Simulation summary

r2SCAN ΔSCF on r2SCAN+rVV10 geometries gives a Cl atom (bonded to B) of intact adsorbed BCl3 on bare monoclinic ZrO2(-111) (coverage 0.75 per nm²) (remark: its lab check passed, but had no case like this) a core-level Cl 2p3/2 binding energy (from the vacuum level of the adsorbate-free surface, calibrated to one measured line) of 204.07 eV.
PBEsol ΔSCF on r2SCAN+rVV10 geometries gives a Cl atom (bonded to Si; Cl-Si 2.16 Å) of intact adsorbed Si2Cl6 on clean m-HfO2(001) (coverage 0.95 per nm²) (remark: its lab check passed, but had no case like this; the surface is metastable, as it has a lower form; at best metastable, as a reacted form is lower) a core-level Cl 2p3/2 binding energy (from the vacuum level of the adsorbate-free surface, calibrated to one measured line) of 203.53 eV.
HSE06 ΔSCF on r2SCAN+rVV10 geometries predicts that a Cl atom (bonded to Mo) of intact adsorbed MoO2Cl2 on hydroxylated anatase TiO2(001) surface (4.7 terminal OH/nm²) (coverage 0.78 per nm²) (remark: its lab check passed, but had no case like this; the real surface's full reconstruction is left out) has a core-level Cl 2p3/2 binding energy (from the vacuum level of the adsorbate-free surface, calibrated to one measured line) of 205.10 eV.
PBEsol ΔSCF on r2SCAN+rVV10 geometries gives a Cl atom (bonded to Si of the surface) of reacted ClF3 (split into Cl (on Si) and 3 × F (on Si)) on H-capped Si(110) with H bonded 1:1 to the top-layer Si atoms (coverage 0.80 per nm²) (remark: other products may be lower) a core-level Cl 2p3/2 binding energy (from the vacuum level of the adsorbate-free surface, calibrated to one measured line) of 203.68 eV.